DFT results

[r²SCAN+rVV10] Si(110), with one H on each top Si atom, F atom (bonded to Si of the surface; one of 2 alike) of reacted XeF2 (split into Xe (with no bond to the surface) and 2 × F (on Si)), coverage 0.80 per nm² (remark: other products may be lower): bond length F-Si (to the surface) = 1.62 Å, height above the adsorbate-free surface's top heavy atom = 1.3 Å
[HSE06 at r²SCAN's lattice] alpha-quartz SiO2 (P3221), F on O's site next to Hf on Si's site, charge +1, C1 symmetry (remark: further local modes may be missing): bond length F-Si (at the defect) = 1.575 Å